Simulation summary

1. O6RuSr2Zn (C2/m, monoclinic): r²SCAN+D3(BJ) DOS near EF (about ±0.4 eV) 0.326 states/eV per atom, degree of spin polarisation around EF 96.26 %, highest spin moment of any atom 1.205 μ_B
2. BrCl4Cs4I3Pb2 (Amm2, orthorhombic): BEEF-vdW harmonic average of the effective mass of holes over crystal directions 0.776 mₑ, mixing enthalpy with respect to I4/mmm Cs2PbCl2Br2 and I4/mmm Cs2PbCl2I2 1.631 meV atom⁻¹
3. AlMg2Pt (P63/mmc, hexagonal): optPBE-vdW DOS near EF (about ±0.2 eV) 0.289 states/eV per atom
4. AsB3NP (Cm, monoclinic): PET-MAD-S 1.6 (machine-learned potential) compression modulus 173 GPa
5. GeHgSe(110) surface (Pmn21, orthorhombic), d_slab = 6.6 Å: PBEsol ionization energy 4.60 eV
6. Cu2GeSeTe2(100) surface (Imm2, orthorhombic), d_slab = 4.2 Å: vdW-DF-C09 electron affinity (EA) 3.95 eV
7. GePtSn (F-43m, cubic), neutral missing tin atom (VSn), cell size N_atoms = 24: AM05 DOS near EF (about ±0.4 eV) 0.369 states/eV per atom
8. V4W(0001) surface (R-3m, rhombohedral), d_slab = 13.0 Å: optB86b-vdW workfunction 4.07 eV
9. KAgCO3 (Ibca), Si substituting for C, 1 in 4: r2SCAN unit-cell parameter a 5.721 angstrom, unit cell dimension b 5.897 angstrom, c-axis length 21.05 angstrom, ⟨dNN⟩ (dopant site, 3-fold coordination) 1.569 angstrom, ΔV/V (per-atom volumes) 2.814 %
10. Al2CuPt3(110) surface (P4/mmm, tetragonal), d_slab = 8.0 Å: r²SCAN+SOC (remark: doubtful: it includes the strain energy of another functional's geometry) surface energy per unit area 1.69 J m⁻²
11. C2Ca2CoN2 (C2/c, monoclinic): r2SCAN DOS near EF (about ±0.4 eV) 0.278 states/eV per atom
12. Ir2ZnGa (Fm-3m): r²SCAN+rVV10 (remark: doubtful) DOS near EF (about ±0.4 eV) 0.280 states/eV per atom
13. AgCdSc4 (Cmmm, orthorhombic): r²SCAN-L (remark: doubtful: it includes the strain energy of another functional's geometry) mixing enthalpy with respect to I4/mmm Sc2Cd and I4/mmm Sc2Ag 9.934 meV atom⁻¹
14. Pb3S4Sn (P21/m, monoclinic), substitutional antimony impurity at the lead site (SbPb) (site 2 of 3), 1-in-12 replacement: r²SCAN+rVV10 substitutional energy 1.58 eV
15. Nb3Ni5Sb5 (C2), (100) surface, 4.6 Å film: r2SCAN workfunction 4.36 eV
16. CoF4Rb2(001) surface (I4/mmm, tetragonal), d_slab = 20.5 Å: r2SCAN DOS near EF (about ±0.2 eV) 0.616 states/eV per atom, degree of spin polarisation around EF -100 %, highest spin moment of any atom 2.749 μ_B
17. Co2B (I4/mcm), Ni substituting for Co, 1 in 16: PBEsol substitutional energy 0.04 eV
18. Br4OTlW (P-1, triclinic), substitutional sulfur impurity at the oxygen site (SO), 1-in-4 replacement: optB86b-vdW DOS near EF (about ±0.4 eV) 0.499 states/eV per atom
19. CaIn2Pt4Y (P-6m2, hexagonal), neutral indium-on-yttrium antisite defect (InY), cell size N_atoms = 32: PBEsol DOS near EF (about ±0.4 eV) 0.436 states/eV per atom
20. ClO4Sb3 (P2/c, monoclinic), neutral missing chlorine atom (VCl), cell size N_atoms = 32: LDA total magnetization of the cell 1 μ_B, highest spin moment of any atom 0.383 μ_B
21. β2-F6Na2Th, substitutional oxygen impurity at the fluorine site (OF) (3-fold site), 1-in-18 replacement: PBEsol computed E_LUMO − E_HOMO 0.839 eV
22. Co9Ir2Ru (P-6m2, hexagonal), substitutional iron impurity at the cobalt site (FeCo) (site 5 of 5), 11.1% Fe substitution: HSE12s highest spin moment of any atom 3.418 μ_B
23. Pd8Rh(110) surface (I4/mmm, tetragonal), d_slab = 11.6 Å: SevenNet-l3i5 (machine-learned potential) surface energy per unit area 1.13 J m⁻²
24. Mo5Nb4W(110) surface (P4/mmm, tetragonal), d_slab = 4.5 Å: HSE06 (remark: doubtful) DOS near EF (about ±0.2 eV) 1.007 states/eV per atom